Calculated properties

With r²SCAN, we obtain for an O atom (bonded to 3 In and 1 Ga; 3.82 Å from the defect) at interstitial H (charge +1; as a hydroxyl; nearest metals Ga at 2.4 Å, Zn at 2.6 Å, In at 2.7 Å, Ga at 3.2 Å and Zn at 3.3 Å) in a-InGaZnO4 at a low density of 4.75 g/cm³ (remark: such values missed their lab check; a learned potential made the glass; includes a lasting rearrangement of the glass) a ¹⁷O QCC (C_Q) of -3.54 MHz and an asymmetry parameter of the nuclear quadrupole interaction of 0.18.

With LAK on r2SCAN geometries, we obtain for an O atom (bonded to 2 In and 2 Zn at 2.05 to 2.22 Å) in amorphous indium-zinc oxide (5:1 In:Zn) (defect-free, quenched sample 4) (remark: such values missed their lab check; a learned potential made the glass) a ¹⁷O QCC (C_Q) of 3.59 MHz.

Calculations on an O atom (bonded to 2 In and 2 Zn at 1.89 to 2.21 Å) in amorphous indium-zinc oxide (2:1 In:Zn) (defect-free, quenched sample 4) with r2SCAN with semicore states (remark: such values missed their lab check; a learned potential made the glass) yield a ¹⁷O QCC (C_Q) of -2.01 MHz.

Calculations on an O atom (bonded to 2 In, 1 Ga and 1 Zn; 3.60 Å from the defect) at an O vacancy holding two H (charge 0; as two H on metals; the missing O was bonded to 4 In; nearest metals In at 2.2 Å, In at 2.3 Å, In at 2.4 Å, In at 2.8 Å and Zn at 3.0 Å) in amorphous multicomponent oxide with In, Ga and Zn cations in a mole ratio of 2:1:3 with r²SCAN (remark: such values missed their lab check; a learned potential made the glass) yield a ¹⁷O QCC (C_Q) of -2.95 MHz and an asymmetry parameter of the nuclear quadrupole interaction of 0.45.

With LAK on r2SCAN geometries, we obtain for an O atom (bonded to 3 Ga; 2.58 Å from the defect) at an O vacancy (charge +2; the missing O was bonded to 1 In and 2 Ga; nearest metals In at 2.1 Å, Ga at 2.2 Å, Ga at 2.4 Å, Ga at 3.0 Å and Ga at 3.7 Å) in amorphous indium-gallium oxide (1:2 In:Ga) (remark: such values missed their lab check; a learned potential made the glass; includes a lasting rearrangement of the glass) a ¹⁷O QCC (C_Q) of 5.63 MHz.

With LAK on r2SCAN geometries, we obtain for an O atom (bonded to 3 Ga; 3.85 Å from the defect) at interstitial H (charge -1; as a hydroxyl; nearest metals Ga at 2.4 Å, In at 2.6 Å, Ga at 2.6 Å, Ga at 2.9 Å and In at 3.2 Å) in amorphous indium-gallium oxide (1:5 In:Ga) (remark: such values missed their lab check; a learned potential made the glass; metals trap two of the electrons, and in HSE06 such forms are almost never as stable as charge +1; includes a lasting rearrangement of the glass) a ¹⁷O QCC (C_Q) of 6.38 MHz.

With LAK on r2SCAN geometries, we obtain for an O atom (bonded to 1 In and 3 Zn; 2.70 Å from the defect) at an O vacancy holding one H (charge +1; as H on metal; the missing O was bonded to 3 In and 1 Zn; nearest metals In at 2.2 Å, In at 2.5 Å, Zn at 2.5 Å, In at 2.5 Å and In at 3.0 Å) in amorphous multicomponent oxide with In, Ga and Zn cations in a mole ratio of 1:3:6 (remark: such values missed their lab check; a learned potential made the glass) a ¹⁷O QCC (C_Q) of -2.21 MHz.

Calculations on an O atom (of a hydroxyl; neighbours Zn at 1.99 Å (which has 3 O), In at 2.17 Å (6 O), In at 2.30 Å (6 O); H at 1.025 Å; 1.03 Å from the defect) at interstitial H (charge -1; as a hydroxyl; nearest metals Zn at 2.3 Å, Zn at 2.5 Å, In at 2.6 Å, In at 2.6 Å and In at 2.8 Å) in amorphous indium-zinc oxide (1:2 In:Zn) with r²SCAN (remark: such values missed their lab check; a learned potential made the glass; it may ionize in a larger cell; metals trap two of the electrons, and in HSE06 such forms are almost never as stable as charge +1; includes a lasting rearrangement of the glass) yield a ¹⁷O QCC (C_Q) of -2.88 MHz and an asymmetry parameter of the nuclear quadrupole interaction of 0.34.

Calculations on an O atom (bonded to 3 Ga; to 3 Ga and 1 Zn without the defect; 2.67 Å from the defect) at an O vacancy (charge +2; the missing O was bonded to 3 Ga; nearest metals Ga at 2.1 Å, Ga at 2.1 Å, Ga at 2.6 Å, Ga at 2.8 Å and Zn at 2.9 Å) in amorphous Ga-Zn oxide (Ga:Zn = 2:1) with LAK on r2SCAN geometries (remark: such values missed their lab check; a learned potential made the glass) yield a ¹⁷O QCC (C_Q) of 5.90 MHz.

With LAK on r2SCAN geometries, we obtain for an O atom (bonded to 1 In and 2 Ga; 1.92 Å from the defect) at an O vacancy (charge +2; the missing O was bonded to 2 In and 1 Ga; nearest metals Ga at 2.0 Å, In at 2.3 Å, In at 2.6 Å, Ga at 2.9 Å and Ga at 3.7 Å) in amorphous indium-gallium oxide (2:1 In:Ga) (remark: such values missed their lab check; a learned potential made the glass) a ¹⁷O QCC (C_Q) of 5.41 MHz.

With r²SCAN, we obtain for an O atom (bonded to 1 In, 1 Ga and 2 Zn; 2.79 Å from the defect) at an O vacancy with one H 2.7 Å away (charge -1; as H on metal; the missing O was bonded to 1 In and 3 Zn; the metals nearest to the vacant site are Zn at 1.6 Å, Zn at 1.8 Å, In at 2.0 Å, Zn at 2.2 Å and Zn at 3.1 Å) in amorphous multicomponent oxide with In, Ga and Zn cations in a mole ratio of 5:1:6 (remark: such values missed their lab check; a learned potential made the glass; it may ionize in a larger cell; metals trap two of the electrons, and in HSE06 such forms are almost never as stable as charge +1) a ¹⁷O QCC (C_Q) of 2.20 MHz and an asymmetry parameter of the nuclear quadrupole interaction of 0.29.

Calculations on an O atom (bonded to 2 In, 1 Ga and 1 Zn; 3.08 Å from the defect) at an O vacancy (charge 0; the missing O was bonded to 1 In and 2 Ga; nearest metals In at 1.6 Å, Ga at 1.8 Å, Ga at 2.1 Å, In at 2.9 Å and In at 3.6 Å) in amorphous multicomponent oxide with In, Ga and Zn cations in a mole ratio of 2:3:1 with HSE06 on r2SCAN geometries (remark: such values missed their lab check; a learned potential made the glass; the sign means little, as η is near 1) yield a ¹⁷O QCC (C_Q) of 2.40 MHz.

Calculations on an O atom (bonded to 2 Ga and 2 Zn; 3.61 Å from the defect) at an O vacancy (charge +2; the missing O was bonded to 3 Ga; nearest metals Ga at 2.0 Å, Ga at 2.2 Å, Ga at 2.2 Å, Ga at 3.1 Å and Ga at 3.6 Å) in amorphous gallium-zinc oxide (5:1 Ga:Zn) with HSE06 on r2SCAN geometries (remark: such values missed their lab check; a learned potential made the glass) yield a ¹⁷O QCC (C_Q) of -2.77 MHz.

Calculations on an O atom (bonded to 4 Zn; 2.64 Å from the defect) at an O vacancy holding one H (charge -1; as H on metal; the missing O was bonded to 2 Ga and 1 Zn; nearest metals Ga at 1.4 Å, Ga at 1.6 Å, Zn at 1.7 Å, Zn at 3.2 Å and Zn at 3.3 Å) in amorphous gallium-zinc oxide (1:5 Ga:Zn) with HSE06 on r2SCAN geometries (remark: such values missed their lab check; a learned potential made the glass; it may ionize in a larger cell; metals trap two of the electrons, and in HSE06 such forms are almost never as stable as charge +1) yield a ¹⁷O QCC (C_Q) of 2.02 MHz.

Calculations on an O atom (bonded to 1 Ga and 2 Zn at 1.84 to 1.99 Å) in amorphous gallium-zinc oxide (1:1 Ga:Zn) (defect-free, quenched sample 5) with r2SCAN with semicore states (remark: such values missed their lab check; a learned potential made the glass) yield a ¹⁷O QCC (C_Q) of 4.51 MHz.

Calculations on an O atom (bonded to 2 In and 1 Ga; 3.00 Å from the defect) at interstitial H (charge +1; as a hydroxyl; nearest metals In at 2.4 Å, Ga at 2.4 Å, Ga at 2.5 Å, In at 2.6 Å and In at 3.8 Å) in amorphous indium-gallium oxide (1:1 In:Ga) with HSE06 on r2SCAN geometries (remark: such values missed their lab check; a learned potential made the glass) yield a ¹⁷O QCC (C_Q) of 4.95 MHz.

Calculations on an O atom (bonded to 2 Ga and 2 Zn at 1.87 to 2.20 Å) in amorphous multicomponent oxide with In, Ga and Zn cations in a mole ratio of 1:4:1 (defect-free, quenched sample 4) with r2SCAN with semicore states (remark: such values missed their lab check; a learned potential made the glass) yield a ¹⁷O QCC (C_Q) of -3.97 MHz.

Calculations on an O atom (bonded to 4 In and 1 Zn; 3.16 Å from the defect) at an O vacancy holding two H (charge +2; as one H on metal and a hydroxyl; the missing O was bonded to 2 In and 2 Zn; nearest metals In at 1.9 Å, Zn at 2.1 Å, Zn at 2.2 Å, In at 2.6 Å and Zn at 3.7 Å) in amorphous In-Ga-Zn oxide (In:Ga:Zn = 5:1:3) with LAK on r2SCAN geometries (remark: such values missed their lab check; a learned potential made the glass) yield a ¹⁷O QCC (C_Q) of -2.12 MHz.

Calculations on an O atom (bonded to 2 In, 1 Ga and 1 Zn; 2.99 Å from the defect) at an O vacancy holding one H (charge +1; as H on metal; the missing O was bonded to 1 In, 1 Ga and 1 Zn; nearest metals Ga at 1.8 Å, In at 2.1 Å, Zn at 2.3 Å, Ga at 3.1 Å and In at 3.7 Å) in amorphous multicomponent oxide with In, Ga and Zn cations in a mole ratio of 3:2:1 with LAK on r2SCAN geometries (remark: such values missed their lab check; a learned potential made the glass) yield a ¹⁷O QCC (C_Q) of -2.36 MHz.

With r²SCAN, we obtain for an O atom (bonded to 2 Ga and 2 Zn; to 2 Ga and 1 Zn without the defect; 3.01 Å from the defect) at an O vacancy (charge 0; the missing O was bonded to 2 In and 1 Ga; nearest metals Ga at 1.5 Å, In at 1.7 Å, In at 2.2 Å, Ga at 3.3 Å and Ga at 3.5 Å) in amorphous multicomponent oxide with In, Ga and Zn cations in a mole ratio of 1:1:2 (remark: such values missed their lab check; a learned potential made the glass) a ¹⁷O QCC (C_Q) of 3.12 MHz and an asymmetry parameter of the nuclear quadrupole interaction of 0.81.

Calculations on an O atom (bonded to 1 Ga and 2 Zn at 1.83 to 1.99 Å) in amorphous gallium-zinc oxide (1:2 Ga:Zn) (defect-free, quenched sample 7) with r2SCAN with semicore states (remark: such values missed their lab check; a learned potential made the glass) yield a ¹⁷O QCC (C_Q) of 3.84 MHz.

Calculations on an O atom (bonded to 1 In, 1 Ga and 2 Zn at 1.89 to 2.36 Å) in amorphous multicomponent oxide with In, Ga and Zn cations in a mole ratio of 2:1:2 (defect-free, quenched sample 5) with LAK on r2SCAN geometries (remark: such values missed their lab check; a learned potential made the glass) yield a ¹⁷O QCC (C_Q) of 2.77 MHz.

Calculations on an O atom (bonded to 3 In; 3.50 Å from the defect) at interstitial H (charge +1; as a hydroxyl; nearest metals Ga at 2.4 Å, In at 2.6 Å, In at 2.8 Å, In at 2.9 Å and Zn at 3.2 Å) in amorphous multicomponent oxide with In, Ga and Zn cations in a mole ratio of 10:1:1 with r²SCAN (remark: such values missed their lab check; a learned potential made the glass; includes a lasting rearrangement of the glass) yield a ¹⁷O QCC (C_Q) of 4.58 MHz and an asymmetry parameter of the nuclear quadrupole interaction of 0.87.

With r²SCAN, we obtain for an O atom (bonded to 3 In and 1 Zn; 2.87 Å from the defect) at an O vacancy holding one H (charge -1; as H on metal; the missing O was bonded to 2 In, 1 Ga and 1 Zn; nearest metals Zn at 2.0 Å, In at 2.2 Å, In at 2.3 Å, Ga at 2.5 Å and Ga at 3.3 Å) in amorphous multicomponent oxide with In, Ga and Zn cations in a mole ratio of 4:1:1 (remark: such values missed their lab check; a learned potential made the glass; it may ionize in a larger cell; metals trap two of the electrons, and in HSE06 such forms are almost never as stable as charge +1) a ¹⁷O QCC (C_Q) of 3.83 MHz and an asymmetry parameter of the nuclear quadrupole interaction of 0.43.

With LAK on r2SCAN geometries, we obtain for an O atom (bonded to 2 Ga and 1 Zn at 1.79 to 2.02 Å) in amorphous multicomponent oxide with In, Ga and Zn cations in a mole ratio of 1:2:1 (defect-free, quenched sample 8) (remark: such values missed their lab check; a learned potential made the glass) a ¹⁷O QCC (C_Q) of -4.79 MHz.

Calculations on an O atom (bonded to 2 In and 1 Ga at 1.80 to 2.13 Å) in amorphous multicomponent oxide with In, Ga and Zn cations in a mole ratio of 1:3:2 (defect-free, quenched sample 6) with r2SCAN with semicore states (remark: such values missed their lab check; a learned potential made the glass) yield a ¹⁷O QCC (C_Q) of 4.12 MHz.

Calculations on an O atom (bonded to 4 Zn at 1.88 to 1.98 Å) in amorphous indium-zinc oxide (1:3 In:Zn) (defect-free, quenched sample 6) with r2SCAN with semicore states (remark: such values missed their lab check; a learned potential made the glass) yield a ¹⁷O QCC (C_Q) of 1.09 MHz.

Calculations on an O atom (bonded to 3 In; 3.24 Å from the defect) at an O vacancy holding one H (charge +1; as H on metal; the missing O was bonded to 3 In and 1 Ga; nearest metals In at 2.1 Å, In at 2.1 Å, Ga at 2.4 Å, In at 2.6 Å and In at 3.6 Å) in amorphous In-Ga oxide (In:Ga = 3:1) with r²SCAN (remark: such values missed their lab check; a learned potential made the glass) yield a ¹⁷O QCC (C_Q) of 4.97 MHz and an asymmetry parameter of the nuclear quadrupole interaction of 0.79.